Computed values

[B1WC] HgSnTeSe in Cm: calculated Eg = 0.92 eV
[HSE] Hg2CuAs2O8 in P-1 (remark: doubtful: two programs disagree under PBEsol): calculated Eg = 3.29 eV
[r²SCAN] Li2GeSiS4 in Fmm2: calculated Eg = 1.77 eV
[HSEsol] NbTi5C3 in P31m: calculated Eg = 0.00 eV
[HISS] ScMgSi2 in P4/mmm, on the lattice of MgScGe2: calculated Eg = 0.00 eV
[HISS] Hf3Te2Se in R32: calculated Eg = 0.00 eV
[TASK] Rb3Br2Cl in Cmcm, on the lattice of Cs3Br2Cl: calculated Eg = 7.43 eV
[M05] FeOsP4 in P2/m: calculated Eg = 2.03 eV
[HSE] CrV3Zr4Ge4 in C2/m, at 15 GPa: calculated Eg = 0.00 eV
[GGA-PBEsol] Al5Pt in P-3m1, on the lattice of NiAl5: calculated Eg = 0.00 eV
[HSE12s] NSe in C2/c: calculated Eg = 2.75 eV
[HSE] Si2C3 in I-4m2: calculated Eg = 2.12 eV
[HSE] SnGe in P-3m1, +1.6% biaxial strain in the (0001) plane, other dimensions held: calculated Eg = 0.00 eV
[HSEsol] InGa4PBi4 in R3m, on the lattice of InGa4PSb4: calculated Eg = 0.00 eV
[HSE] Pb3SnS2Se2 in Cmmm: calculated Eg = 0.18 eV
[HSE] Nb2Hf2CN3 in Pmm2: calculated Eg = 0.00 eV
[HSE] BiScO4 in C2/c: calculated Eg = 2.54 eV
[optB88-vdW] Ag2Sr2SeTeF2 in P4mm: calculated Eg = 1.00 eV
[HSE] InZn2Hf3 in P4/mmm, +1% uniaxial strain along [001], other dimensions held: calculated Eg = 0.00 eV
[revM06] scandium(III) selenide in Immm, +1% uniaxial strain along [010]: calculated Eg = 3.04 eV; vs lab value: unstrained Sc2Se3 (Fddd): band gap 2.13 eV
[LC-ωPBE] GaRhBr6 in C2: calculated Eg = 8.22 eV
[r²SCAN+SOC] AlRh6Mo in P4/mmm: calculated Eg = 0.00 eV
[HSE] Co2La2I in P-6m2: calculated Eg = 0.00 eV
[LDA] Be5CdTe6 in P31m: calculated Eg = 2.30 eV